Calculated properties

a free-standing (001) film of 6 cation layers cut from antipolar orthorhombic (Pbca) HfO2, indexed on a 10.0 × 5.2 × 5.0 Å cell, bare, doped with 2 Y for Hf and 1 O vacancy per 52 Å² cell, dopants in the outermost cation layer by one-shot HSE06 on r2SCAN+rVV10 orbitals and geometries (remark: not checked against measurements; the k-mesh can miss a band edge) -> ionisation energy (face near the dopants) 6.49 eV, ionisation energy (far face) 7.84 eV, electron affinity (face near the dopants) 1.65 eV, electron affinity (far face) 2.99 eV, calculated band gap (counting any surface states) 4.84 eV
NH2NH on acac-precovered Mo(321) (1.8 acac/nm²), 1.67 nm² cell, acac: acetylacetonate by rev-vdW-DF2 (remark: this method missed its lab check on clean surfaces; the layer has a lower arrangement that the search missed; the clean surface's cell may differ in width) -> change in adsorption energy from the clean surface (positive if weaker) 0.16 eV
HBr* → Br* + H* on Al-terminated Al3Ta(110) with 7.2 Br/nm² preadsorbed, lateral cell area: 1.4 nm² by RPBE//rev-vdW-DF2 (remark: the layer has a lower arrangement that the search missed; the surface itself rearranges; may include a further rebuilding of the surface; any barrier to entering the layer is left out; the saddle is mainly another motion than the bond's breaking) -> energy of the transition state relative to the gas-phase reactant 0.95 eV
bare β-Si3N4(0001), F atom (bonded to C; F-C 1.31 Å) of intact adsorbed octafluorocyclobutane, coverage 0.67 per nm² by r2SCAN+rVV10 (remark: the surface is metastable, as it has a lower form; at best metastable, as a reacted form is lower) -> height above the adsorbate-free surface's top heavy atom 1.8 Å
amorphous Nb2O5, reaction Nb-O + HF → Nb-F + H-O of one molecule with one Nb-O bond, at one 1.83 Å bond picked as typical, with the attacked Nb bonded to 5 O, and the leaving O to 2 Nb at an angle of 136° to the bond, in the product by r2SCAN+rVV10 (remark: a learned potential made the glass; other bonds change too; the attacked bond doesn't fully break) -> distance from the attacked Nb to the leaving O 2.07 Å, distance from the attacked Nb to the molecule's F 2.17 Å, distance from the molecule's F to the transferred H 2.34 Å, distance from the leaving O to the transferred H 0.99 Å
amorphous HfO2 with 6.7 F per nm², C atom (bonded to 3 H and Al, and to Hf of the surface) of intact adsorbed AlMe3, coverage 0.84 per nm² by r2SCAN ΔSCF on r2SCAN+rVV10 geometries (remark: its lab check passed, but had no case like this; one small patch, and a learned potential made the glass; the surface is metastable, as it has a lower form) -> core-level C 1s binding energy (from the vacuum level of the adsorbate-free surface, calibrated to one measured line) 289.17 eV
alpha-Al2O3, palladium incorporated on the aluminum sublattice (Pd_Al), charge -2, spin 1/2, about C1 symmetry, nucleus: O with 3 Al at 1.80 to 1.92 Å and 1 Pd at 2.30 Å, 2.3 Å from the atom with the most spin by HSE06 (remark: the sign means little, as η is near 1) -> quadrupole coupling eQVzz/h of ¹⁷O 2.21 MHz, field-gradient asymmetry η 0.90
initially bare TiO2-terminated tetragonal SrTiO3(001) surface with 2 Cl in place of each of 7.4 O per nm², A = 1.21 nm² per surface cell by r2SCAN+rVV10 (remark: a rebuilt layer, which a real surface needn't reach; from a provisional projection) -> mean ICOHP of the intact back bonds to O before the modification (surface Ti bonded to 1 Cl of the added atoms) -4.84 eV, mean ICOHP of the intact back bonds to O after the modification (surface Ti bonded to 1 Cl of the added atoms) -5.08 eV
bare Ni(111), ordered monolayer of the sulfonic acid C12H26O3S (R-SO3H → RSO3* + ½ H2, R = dodecyl), 3.85 molecules per nm², 1 per cell by rev-vdW-DF2 (remark: not checked against measurements) -> reaction energy per molecule (from the uncoated surface and the gas, negative if favourable) -1.90 eV, reaction energy per area (from the uncoated surface and the gas, negative if favourable) -7.3 eV/nm², work function of the uncoated surface 5.37 eV
Hf0.5Zr0.5O2 in the monoclinic P21/c phase, Sc substituting on 6.25% of cation sites and Cl on 3.12% of anion sites, fully relaxed, single Hf15Zr15Sc2O62Cl2 SQS by r²SCAN -> mean static permittivity (at fixed strain) 19.6, lowest principal static permittivity (at fixed strain) 16.4, middle principal static permittivity (at fixed strain) 20.6, highest principal static permittivity (at fixed strain) 21.7
NbC in Fm-3m, no. 225, antimony interstitial migration by optB86b-vdW on r2SCAN geometries (remark: not checked against measurements) -> energy of the true interstitial above the lowest form, where it takes a host atom's site 3.22 eV
Ge_In-substituted γ-InSe (R3m) at an Ge fraction of 6.25% on the In site, 1.1×10²¹ cm⁻³, no SOC, bulk layered, periodic neutral dopants at the undoped r2SCAN+rVV10 lattice constants, 3m site beside 3 Se and 1 In, upper half of the layer in z by r2SCAN on r2SCAN+rVV10 geometries (remark: not checked against measurements; another form is close in energy, and other methods may prefer it; its carriers are neither clearly free nor bound; the conduction band edge is ill-defined) -> shift on doping of the lowest level into which the conduction band edge splits -0.632 eV, spectral weight of the lowest level into which the conduction band edge splits 38 %, shift on doping of the second-lowest level into which the conduction band edge splits 0.202 eV, spectral weight of the second-lowest level into which the conduction band edge splits 59 %
excess Ni atom in non-crystalline AlN, net charge 0, mean of the cells by r²SCAN (remark: a learned potential made the glass) -> Bader charge of Ni (at the transition state of migration) -0.33 e, net spin moment (at the transition state of migration) 0.0 μB, distance from Ni to its nearest atom (at the transition state of migration) 1.98 Å, strain energy of the glass (at the transition state of migration) 1.64 eV
the reaction Hf(NH3)Br* → Hf(NH3)* + Br* on Hf/N-terminated HfN(100) by r2SCAN+rVV10//rev-vdW-DF2 (remark: this method puts whole depositions too far uphill) -> reaction energy (each species adsorbed separately) 0.53 eV
a-GaZnO (Ga:Zn = 1:2), Ga atom (neighbours O at 1.84, 1.86 and 1.91 Å; H at 1.58 Å; nearest metal Zn at 2.96 Å; 1.58 Å from the defect) at an O vacancy holding one H (charge +1; as H on metal; the missing O was bonded to 1 Ga and 3 Zn; nearest metals Ga at 1.7 Å, Zn at 2.2 Å, Zn at 2.3 Å, Zn at 2.6 Å and Zn at 3.4 Å) by r²SCAN (remark: such values missed their lab check; a learned potential made the glass; the sign means little, as η is near 1) -> quadrupole coupling C_Q of ⁷¹Ga 18.5 MHz, field-gradient asymmetry η 0.99
breaking of the Si-N bond by OH⁻(aq) in SiN_x modeled as the cluster Si(NH2)3-NH2, 6 additional explicit water molecules, 1 M etchant, associative mechanism by ωB97M-V/SMD//B3LYP-D4 (remark: this method missed its lab check; ωB97M-V's Si-N barriers are far below those from measured etch rates) -> gas-phase electronic part of the Gibbs energy barrier at 25 °C -0.2 kJ/mol, continuum solvation part of the Gibbs energy barrier at 25 °C -7.2 kJ/mol, zero-point part of the Gibbs energy barrier at 25 °C 10.8 kJ/mol, thermal enthalpy part of the Gibbs energy barrier at 25 °C -1.1 kJ/mol, entropic (-TΔS) part of the Gibbs energy barrier at 25 °C 52.0 kJ/mol
exit-channel complex of the gas-phase Ta(CH3)2I3 + Al(CH3)3 → Ta(CH3)3I2 + Al(CH3)2I ligand exchange, S = 0 by ωB97M-V//ωB97X-D3(BJ) (remark: not checked against measurements) -> enthalpy at 298 K relative to the separated reactants -78.8 kJ/mol
reaction Ru(CH2CHCH2)2(cod)* → Ru(cyclo[CCH2CH2CHCHCH2CH2CH])(CH2CHCH2)2* + H* on Ru(0001) precovered with 7.5 NH per nm², 1.59 nm² cell, cod: 1,5-cyclooctadiene by RPBE//rev-vdW-DF2 (remark: the layer has a lower arrangement that the search missed; the reactant is unbound in this method, so this means little) -> activation barrier from the adsorbed reactant 2.29 eV
bare Pt(111), ordered monolayer of the alcohol C4H10O (R-OH → RO* + ½ H2, R = butyl), 3.75 molecules per nm², 1 per cell by optB88-vdW on rev-vdW-DF2 geometries (remark: this kind of calculation missed its lab check; such changes were mostly too negative; noisy by about 0.05 eV) -> change in work function on coating -0.97 eV
atomic Pd on a single PtSe2 sheet (1T polytype, isolated adatom), before reaction with the surface by HSE06+D3(BJ)//r2SCAN+rVV10 (remark: the same calculation in r2SCAN+rVV10 missed its lab check) -> binding energy against the free atom (positive if bound) 2.31 eV
GeAsSe in Pnna, no. 52, oxygen at an interstitial site (O_i) by HSE06 (remark: a lower state may be missing; the guest may have taken a host atom's site; this method missed its lab check) -> transition level above valence band (+2/0) 0.37 eV, transition level below conduction band (+2/0) 1.92 eV
Te-substituted 2H-WSe2 (P63/mmc, 1% of Se replaced, N_Te = 3.2×10²⁰ cm⁻³), ordered uncharged dopants in a bulk layered crystal, r2SCAN+rVV10-optimized lattice of the undoped material, spin-orbit effects ignored by r2SCAN on r2SCAN+rVV10 geometries (remark: not checked against measurements) -> band velocity relative to the undoped band's (corrected for the array's band folding, conduction band, at the level that one electron per dopant would reach) 1.01, spectral weight kept by the unfolded band (conduction band, at the level that one electron per dopant would reach) 99 %, share of the band on Te (conduction band, at the level that one electron per dopant would reach) 0.6 %, share of the band on the replaced atom before doping (conduction band, at the level that one electron per dopant would reach) 0.3 %
SiC in P63mc, no. 186, substitutional C on the Si site at the Si-core vacancy-type Frank partial, 4H polytype, b = 1/4[0001], line direction ⟨11-20⟩, fault plane (0001), lowest-energy core found, one defect every 12.3 Å along the line by r²SCAN (remark: this method missed its lab check in Si) -> binding energy to the dislocation (positive if they attract, Fermi level 0.57 eV above the valence band) 2.15 eV, binding energy to the dislocation (positive if they attract, Fermi level 1.74 eV above the valence band) 1.75 eV
one adsorbed Co atom on an Ag(110) substrate by transition-state theory on RPBE with r2SCAN+rVV10's prefactor (remark: the same calculation in r2SCAN+rVV10 missed its lab check on barriers; the adatom is metastable, as it's lower once it enters or rearranges the surface) -> rate per path of hopping in the second easiest direction (25 °C) 2.1e-06 s⁻¹, rate per path of hopping in the second easiest direction (100 °C) 0.0096 s⁻¹, rate per path of hopping in the second easiest direction (250 °C) 150 s⁻¹, rate per path of hopping in the second easiest direction (400 °C) 30000 s⁻¹